Computed values

formula, space group, observed, functional, remark, formation energy from the elements [eV per atom]
hexagonal Zr3Ti3GeSi2, P-62m, -, PET-OMAD-S (machine-learned potential), -, -0.82
tetragonal intermetallic V5W4Ru, P4/mmm, -, AM05, doubtful: it includes the strain energy of another functional's geometry, -0.14
monoclinic intermetallic Au5In2, C2/c, -, DFT-PBEsol, -, -0.15
tetragonal PdPt3Ni4Ge2Ti2, I4mm, -, MACE-MPA-0 (machine-learned potential), -, -0.45
orthorhombic intermetallic MnRh6In5, Cmmm, -, PET-OMat-S (machine-learned potential), -, -0.39
cubic V3Te (vanadium telluride), Pm-3n, -, DFT-r2SCAN, -, -0.19
trigonal intermetallic CsNa2Bi, P-3m1, -, DFT (LDA), doubtful: it includes the strain energy of another functional's geometry, -0.44
orthorhombic intermetallic Mg4La2PtCu, Amm2, -, DFT-r2SCAN, -, -0.47
tetragonal intermetallic TaNb3Mn2In2, I4/mmm, -, DFT-r2SCAN, -, 0.06
orthorhombic intermetallic Hf6MnZn5, Immm, -, SevenNet-l3i5 (machine-learned potential), -, -0.18
monoclinic silicon dioxide (SiO2), C2/m, "SiO2 (cristobalite): formation enthalpy = -909.5 kJ/mol (298 K, marked uncertain)", MS2, doubtful: it includes the strain energy of another functional's geometry, -2.57
rhombohedral CuNbO3 (copper niobium oxide), R-3, -, DFT-r2SCAN, doubtful, -2.12
tetragonal silver tetraiodocadmate (Ag2CdI4), I-42m, -, DFT-PBEsol, -, -0.53
monoclinic SnTe5 (tin telluride), P2/m, -, PET-MAD-S 1.6 (machine-learned potential), -, -0.06
monoclinic InAlTe3 (indium aluminum telluride), Cc, -, DFT-PBEsol, -, -0.32
tetragonal Ga2SiTe, I-42d, -, PET-OMat-S+D3(BJ) (machine-learned potential), -, -0.11
orthorhombic USeTe, Pnma, -, vdW-DF2, doubtful: it includes the strain energy of another functional's geometry, -0.96
orthorhombic intermetallic La4RuCu2Au, Pmm2, -, DFT (LDA), doubtful: it includes the strain energy of another functional's geometry, -0.27
Ca2Pd3Bi, R-3m, -, rev-vdW-DF2, -, -0.57
monoclinic Sn2Se3Te, Pm, -, r2SCAN+D3(BJ)-ATM+SOC, doubtful: it includes the strain energy of another functional's geometry, -0.34
orthorhombic intermetallic TiRh5, Cmmm, -, DFT-PBEsol, -, -0.41
orthorhombic Ba4AgAuO6 (barium silver gold oxide), Cmcm, -, DFT-HSE06, doubtful: it includes the strain energy of another functional's geometry, -1.88
Sr4MgIn3, R-3m, -, DFT-r2SCAN, -, -0.44
trigonal intermetallic Co3PdNi2, P3m1, -, DFT-PBEsol, -, 0.08
Ca6HfSe5S3, Fmm2, -, PET-OMAD-S (machine-learned potential), -, -1.97
monoclinic Mg2SeIBr, C2/m, -, r2SCAN+D3(BJ), -, -1.60
hexagonal intermetallic TiRh3, P63/mmc, -, DFT-PBEsol, -, -0.62
monoclinic AgCdGaTe2Se, Cc, -, PET-OMat-S (machine-learned potential), -, -0.39
rhombohedral Zn3TlInSe6 (zinc thallium indium selenide), R3, -, DFT-PBEsol, -, -0.50
monoclinic Mg2CdHgSeTe3, Pm, -, vdW-DF3-opt2, -, -0.59
monoclinic Bi6Se4S2Te3, Cm, -, r2SCAN+D3(BJ), -, -0.35
Ga7P3As2Sb2, Cm, -, r2SCAN+SOC, doubtful: it includes the strain energy of another functional's geometry, -0.38